Relaxed structures from a DFT study of H2O2 adsorbed on Rh(111) precovered with 2.5 Me-amd per nm²

They can include metastable forms and reference structures, such as a clean host or a free molecule. Learned potentials proposed many of the starting structures, and made any amorphous part.

A slab (C16H38N8O2Rh100), relaxed in rev-vdW-DF2 with the first 50 atoms held:
164
Lattice="13.4753 0 0 -6.7377 11.67 0 0 0 25" pbc="T T F"
Rh 0 1.556 6
Rh 2.695 1.556 6
Rh 5.39 1.556 6
Rh 8.085 1.556 6
Rh 10.78 1.556 6
Rh -1.347 3.89 6
Rh 1.348 3.89 6
Rh 4.043 3.89 6
Rh 6.738 3.89 6
Rh 9.433 3.89 6
Rh -2.695 6.224 6
Rh 0 6.224 6
Rh 2.695 6.224 6
Rh 5.39 6.224 6
Rh 8.085 6.224 6
Rh -4.043 8.558 6
Rh -1.347 8.558 6
Rh 1.348 8.558 6
Rh 4.043 8.558 6
Rh 6.738 8.558 6
Rh -5.39 10.892 6
Rh -2.695 10.892 6
Rh 0 10.892 6
Rh 2.695 10.892 6
Rh 5.39 10.892 6
Rh 1.348 0.778 8.2
Rh 4.043 0.778 8.2
Rh 6.738 0.778 8.2
Rh 9.433 0.778 8.2
Rh 12.128 0.778 8.2
Rh 0 3.112 8.2
Rh 2.695 3.112 8.2
Rh 5.39 3.112 8.2
Rh 8.085 3.112 8.2
Rh 10.78 3.112 8.2
Rh -1.347 5.446 8.2
Rh 1.348 5.446 8.2
Rh 4.043 5.446 8.2
Rh 6.738 5.446 8.2
Rh 9.433 5.446 8.2
Rh -2.695 7.78 8.2
Rh 0 7.78 8.2
Rh 2.695 7.78 8.2
Rh 5.39 7.78 8.2
Rh 8.085 7.78 8.2
Rh -4.043 10.114 8.2
Rh -1.347 10.114 8.2
Rh 1.348 10.114 8.2
Rh 4.043 10.114 8.2
Rh 6.738 10.114 8.2
Rh 2.695 4.668 10.343
Rh 8.086 4.668 10.346
Rh -2.693 9.338 10.342
Rh 4.044 11.667 10.342
Rh 2.699 0.001 10.372
Rh -1.343 2.339 10.356
Rh 1.365 2.326 10.379
Rh 4.04 2.324 10.376
Rh 6.749 2.328 10.376
Rh 9.418 2.327 10.381
Rh -2.698 4.685 10.382
Rh 0 4.681 10.379
Rh 5.388 4.68 10.376
Rh -4.031 6.999 10.373
Rh -1.345 7.004 10.377
Rh 1.336 6.999 10.372
Rh 4.041 7 10.377
Rh 6.728 6.997 10.38
Rh -5.394 9.346 10.378
Rh 2.705 9.325 10.372
Rh 5.377 9.328 10.374
Rh 0.004 9.35 10.374
Rh -6.72 11.656 10.372
Rh -1.333 11.662 10.368
Rh 1.35 11.668 10.375
Rh 10.787 1.547 12.523
Rh -0.028 1.559 12.518
Rh 5.378 1.571 12.505
Rh -1.357 3.86 12.52
Rh 1.344 3.882 12.518
Rh 4.031 3.893 12.507
Rh 6.736 3.895 12.508
Rh 9.428 3.888 12.518
Rh 2.676 6.207 12.505
Rh 8.092 6.222 12.509
Rh -4.032 8.564 12.507
Rh -1.348 8.58 12.508
Rh 1.347 8.557 12.501
Rh 6.763 8.567 12.507
Rh -2.682 10.881 12.502
Rh 2.718 10.89 12.5
Rh 5.385 10.903 12.512
Rh 2.686 1.554 12.645
Rh -0.005 6.213 12.639
Rh 4.053 8.553 12.643
Rh -5.385 10.901 12.645
Rh 0.002 10.899 12.642
Rh 8.078 1.553 12.658
Rh -2.681 6.222 12.654
Rh 5.391 6.234 12.653
N 2.693 1.358 14.677
N 7.967 1.385 14.694
N -0.146 6.206 14.673
N -2.475 6.279 14.688
N 5.292 6.395 14.694
N 4.115 8.41 14.683
N 0.053 11.039 14.682
N -5.3 11.064 14.678
H 11.747 2.481 14.757
H 0.354 2.832 14.752
H 3.553 3.26 14.81
H 8.763 3.313 14.817
H 6.094 4.467 14.814
H 1.938 6.397 14.789
H 8.948 6.652 14.813
H -1.269 9.418 14.781
H 6.761 9.527 14.791
H 2.774 10.011 14.787
C 2.138 0.329 15.328
C 7.435 0.341 15.339
C -1.308 6.154 15.331
C 4.759 7.439 15.34
C 3.416 2.367 15.445
C 1.093 6.113 15.441
C 3.481 9.48 15.448
C -0.586 9.973 15.448
C 8.578 2.452 15.482
O -1.403 3.006 15.545
C 5.901 5.326 15.479
C 9.773 6.34 15.475
C 7.466 10.054 15.457
O -0.01 2.562 15.646
H 4.427 2.019 15.738
H 1.277 5.085 15.806
H 0.148 9.243 15.841
H 4.212 10.228 15.812
H 9.552 2.156 15.911
H 9.505 5.359 15.909
H 6.871 5.624 15.918
H -5.324 9.292 15.876
H 2.859 2.682 16.344
H 7.914 2.798 16.296
H 5.235 4.976 16.289
H 1.094 6.806 16.302
H -3.631 7.085 16.29
H 2.903 9.09 16.306
H -1.193 10.366 16.284
H 6.878 10.506 16.276
C 2.297 0.235 16.828
C 7.571 0.262 16.845
C -1.288 5.95 16.829
C 4.892 7.521 16.847
H 3.28 0.608 17.141
H -0.502 5.237 17.1
H 8.519 0.702 17.175
H -2.236 5.545 17.191
H 5.824 7.054 17.186
H 4.893 8.562 17.188
H -4.535 10.872 17.177
H 0.802 10.894 17.194
H 1.526 0.842 17.331
H 6.757 0.81 17.349
H -1.092 6.899 17.358
H 4.058 7.003 17.35

A slab (C16H38N8O2Rh100), relaxed in rev-vdW-DF2 with the first 50 atoms held:
164
Lattice="13.4753 0 0 -6.7377 11.67 0 0 0 25" pbc="T T F"
Rh 0 1.556 6
Rh 2.695 1.556 6
Rh 5.39 1.556 6
Rh 8.085 1.556 6
Rh 10.78 1.556 6
Rh -1.347 3.89 6
Rh 1.348 3.89 6
Rh 4.043 3.89 6
Rh 6.738 3.89 6
Rh 9.433 3.89 6
Rh -2.695 6.224 6
Rh 0 6.224 6
Rh 2.695 6.224 6
Rh 5.39 6.224 6
Rh 8.085 6.224 6
Rh -4.043 8.558 6
Rh -1.347 8.558 6
Rh 1.348 8.558 6
Rh 4.043 8.558 6
Rh 6.738 8.558 6
Rh -5.39 10.892 6
Rh -2.695 10.892 6
Rh 0 10.892 6
Rh 2.695 10.892 6
Rh 5.39 10.892 6
Rh 1.348 0.778 8.2
Rh 4.043 0.778 8.2
Rh 6.738 0.778 8.2
Rh 9.433 0.778 8.2
Rh 12.128 0.778 8.2
Rh 0 3.112 8.2
Rh 2.695 3.112 8.2
Rh 5.39 3.112 8.2
Rh 8.085 3.112 8.2
Rh 10.78 3.112 8.2
Rh -1.347 5.446 8.2
Rh 1.348 5.446 8.2
Rh 4.043 5.446 8.2
Rh 6.738 5.446 8.2
Rh 9.433 5.446 8.2
Rh -2.695 7.78 8.2
Rh 0 7.78 8.2
Rh 2.695 7.78 8.2
Rh 5.39 7.78 8.2
Rh 8.085 7.78 8.2
Rh -4.043 10.114 8.2
Rh -1.347 10.114 8.2
Rh 1.348 10.114 8.2
Rh 4.043 10.114 8.2
Rh 6.738 10.114 8.2
Rh 1.349 2.335 10.344
Rh 8.088 4.667 10.346
Rh -0.002 9.336 10.344
Rh 5.391 9.336 10.347
Rh 2.697 0.003 10.373
Rh -1.352 2.342 10.377
Rh 4.047 2.349 10.376
Rh 6.748 2.323 10.373
Rh 9.42 2.324 10.372
Rh -2.678 4.654 10.376
Rh 0.004 4.666 10.373
Rh 2.709 4.66 10.371
Rh 5.393 4.665 10.375
Rh -4.038 7.008 10.356
Rh -1.329 6.993 10.372
Rh 1.344 6.989 10.378
Rh 4.053 6.995 10.376
Rh 6.724 6.994 10.377
Rh 2.692 9.347 10.375
Rh -5.393 9.353 10.379
Rh -2.696 9.35 10.375
Rh -6.725 11.666 10.376
Rh -1.362 11.666 10.376
Rh 1.346 11.667 10.377
Rh 4.032 11.665 10.38
Rh 0.011 1.561 12.509
Rh 2.695 1.577 12.508
Rh 5.39 1.554 12.505
Rh 10.805 1.566 12.508
Rh 1.361 3.879 12.506
Rh 6.761 3.885 12.501
Rh 9.429 3.901 12.517
Rh -2.719 6.234 12.516
Rh 2.68 6.239 12.511
Rh 8.091 6.217 12.519
Rh -4.051 8.523 12.522
Rh -1.355 8.551 12.507
Rh 1.338 8.56 12.506
Rh 4.04 8.563 12.508
Rh 6.737 8.556 12.515
Rh -0.018 10.877 12.505
Rh 5.398 10.89 12.509
Rh 8.096 1.551 12.645
Rh -1.343 3.898 12.646
Rh 4.046 3.9 12.647
Rh -0.012 6.221 12.643
Rh 5.383 6.224 12.647
Rh -2.7 10.882 12.64
Rh -5.377 10.89 12.652
Rh 2.696 10.902 12.654
N 8.162 1.408 14.685
N -1.268 4.051 14.677
N 4.124 4.054 14.684
N -0.093 6.066 14.674
N 5.309 6.065 14.678
N -2.85 10.84 14.679
N -5.182 10.916 14.69
N 2.587 11.054 14.694
H 10.945 2.384 14.774
H 2.776 2.457 14.806
H 6.867 3.048 14.786
H 9.309 5.307 14.761
H -3.614 7.31 14.821
H 0.71 7.996 14.766
H 6.085 8.002 14.799
H 3.378 9.12 14.814
H -0.781 10.517 14.755
H 6.208 10.813 14.786
C 8.793 0.429 15.341
C -0.658 5.047 15.33
C 4.794 5.017 15.33
C -4.012 10.895 15.339
C 0.482 7.16 15.45
C -1.614 10.73 15.448
C 7.535 2.479 15.456
C 3.483 2.997 15.46
C 11.549 3.007 15.457
C 5.956 7.122 15.453
C 3.178 9.976 15.481
C 7.062 10.938 15.473
O 9.142 5.714 15.661
O -3.381 6.832 15.668
H 4.213 2.253 15.835
H 6.96 6.82 15.802
H -1.197 2.336 15.95
H 8.271 3.194 15.87
H 1.433 6.869 15.935
H 4.141 10.267 15.941
H 5.372 0.003 15.972
H 0.18 0.234 15.994
H 10.866 3.432 16.214
H -0.222 7.538 16.213
H -1.652 9.905 16.182
H 7.023 10.118 16.212
H 6.915 2.084 16.282
H 2.905 3.398 16.312
H 5.338 7.438 16.313
H 2.496 9.623 16.277
C 8.913 0.503 16.849
C 4.99 4.925 16.828
C -0.632 5.031 16.84
C -4.002 10.905 16.852
H 5.982 5.304 17.107
H 9.839 0.027 17.195
H 8.917 1.542 17.197
H 4.91 3.892 17.18
H -0.618 4.007 17.229
H -1.534 5.533 17.23
H 0.247 5.553 17.233
H -4.032 9.872 17.239
H -3.097 11.383 17.243
H -4.868 11.441 17.256
H 1.333 11.657 17.342
H 4.239 5.526 17.37

A slab (C16H38N8O2Rh100), relaxed in rev-vdW-DF2 with the first 50 atoms held:
164
Lattice="13.4753 0 0 -6.7377 11.67 0 0 0 25" pbc="T T F"
Rh 0 1.556 6
Rh 2.695 1.556 6
Rh 5.39 1.556 6
Rh 8.085 1.556 6
Rh 10.78 1.556 6
Rh -1.347 3.89 6
Rh 1.348 3.89 6
Rh 4.043 3.89 6
Rh 6.738 3.89 6
Rh 9.433 3.89 6
Rh -2.695 6.224 6
Rh 0 6.224 6
Rh 2.695 6.224 6
Rh 5.39 6.224 6
Rh 8.085 6.224 6
Rh -4.043 8.558 6
Rh -1.347 8.558 6
Rh 1.348 8.558 6
Rh 4.043 8.558 6
Rh 6.738 8.558 6
Rh -5.39 10.892 6
Rh -2.695 10.892 6
Rh 0 10.892 6
Rh 2.695 10.892 6
Rh 5.39 10.892 6
Rh 1.348 0.778 8.2
Rh 4.043 0.778 8.2
Rh 6.738 0.778 8.2
Rh 9.433 0.778 8.2
Rh 12.128 0.778 8.2
Rh 0 3.112 8.2
Rh 2.695 3.112 8.2
Rh 5.39 3.112 8.2
Rh 8.085 3.112 8.2
Rh 10.78 3.112 8.2
Rh -1.347 5.446 8.2
Rh 1.348 5.446 8.2
Rh 4.043 5.446 8.2
Rh 6.738 5.446 8.2
Rh 9.433 5.446 8.2
Rh -2.695 7.78 8.2
Rh 0 7.78 8.2
Rh 2.695 7.78 8.2
Rh 5.39 7.78 8.2
Rh 8.085 7.78 8.2
Rh -4.043 10.114 8.2
Rh -1.347 10.114 8.2
Rh 1.348 10.114 8.2
Rh 4.043 10.114 8.2
Rh 6.738 10.114 8.2
Rh 10.777 0.004 10.345
Rh 0.004 4.668 10.339
Rh 6.737 7.001 10.342
Rh -5.39 9.34 10.35
Rh -0.001 0.016 10.372
Rh 2.698 0.015 10.38
Rh 8.075 0.011 10.376
Rh -1.334 2.327 10.377
Rh 1.351 2.337 10.372
Rh 4.03 2.329 10.375
Rh 6.73 2.327 10.381
Rh 9.415 2.327 10.382
Rh 2.701 4.684 10.376
Rh 5.402 4.656 10.372
Rh 8.073 4.664 10.382
Rh 10.773 4.669 10.353
Rh -4.044 7.025 10.389
Rh -1.342 7.014 10.363
Rh 1.365 6.995 10.368
Rh 4.047 6.998 10.374
Rh -2.694 9.335 10.368
Rh 0.006 9.333 10.366
Rh 2.71 9.331 10.371
Rh 5.378 9.329 10.381
Rh -1.373 11.657 10.389
Rh 5.371 1.541 12.517
Rh 10.787 1.558 12.511
Rh -1.346 3.907 12.521
Rh 1.341 3.914 12.503
Rh 4.048 3.894 12.503
Rh 9.463 3.904 12.519
Rh -2.686 6.209 12.518
Rh -0.002 6.206 12.497
Rh 5.418 6.218 12.5
Rh 8.097 6.239 12.534
Rh 6.744 8.539 12.51
Rh 1.346 8.581 12.497
Rh -5.435 10.881 12.472
Rh 0.001 10.897 12.516
Rh 2.695 10.901 12.508
Rh 5.381 10.895 12.51
Rh 2.694 1.563 12.632
Rh 6.751 3.889 12.648
Rh 2.702 6.235 12.644
Rh -1.31 8.54 12.603
Rh -4.022 8.555 12.624
Rh -2.703 10.851 12.613
Rh 0.006 1.565 12.653
Rh 8.087 1.571 12.652
Rh 4.044 8.559 12.652
N -3.474 9.605 14.43
H -5.246 10.779 14.548
N -1.411 8.567 14.634
N 0.224 1.627 14.693
N 2.557 1.639 14.674
N 7.968 1.717 14.689
N 6.853 3.764 14.681
H 10.818 4.398 14.744
H 9.456 6.004 14.731
N 2.797 6.376 14.686
N 3.957 8.398 14.69
H 4.607 1.228 14.792
H 11.633 1.358 14.842
H 1.488 4.748 14.806
H 5.622 5.45 14.812
H 0.564 7.917 14.82
H 4.734 10.335 14.815
H 1.944 11.424 14.808
C -2.511 8.995 15.207
C -4.617 10.127 15.191
C 1.395 1.746 15.329
C 7.493 2.788 15.335
C 3.454 7.342 15.337
C 3.805 1.642 15.43
C -0.351 7.965 15.432
C 8.535 0.622 15.472
C 12.473 1.668 15.486
C 6.32 4.883 15.452
C 2.194 5.293 15.456
C 4.595 9.456 15.467
O 10.277 4.467 15.585
O 9.939 5.895 15.604
H -5.27 9.316 15.557
H 4.12 2.663 15.721
H -0.619 6.933 15.725
H 2.95 4.565 15.807
H 7.116 5.578 15.78
H 5.597 9.158 15.831
H 9.519 0.881 15.906
H -1.233 2.684 15.857
H -4.292 10.756 16.036
H 7.857 0.304 16.285
H 3.751 1.012 16.337
H 12.512 0.973 16.345
H 5.757 4.54 16.339
H 1.621 5.664 16.326
H -0.129 8.562 16.333
H 3.977 9.772 16.327
C -2.738 8.825 16.687
C 1.389 2.003 16.822
C 7.677 2.915 16.83
C 3.636 7.243 16.838
H -3.772 8.52 16.885
H 0.571 2.684 17.091
H 7.922 3.951 17.091
H 4.594 7.679 17.144
H -2.086 8.05 17.098
H 8.495 2.285 17.189
H 2.329 2.454 17.156
H 3.619 6.201 17.174
H -2.553 9.768 17.229
H 1.239 1.07 17.391
H 6.759 2.63 17.372
H 2.838 7.783 17.375
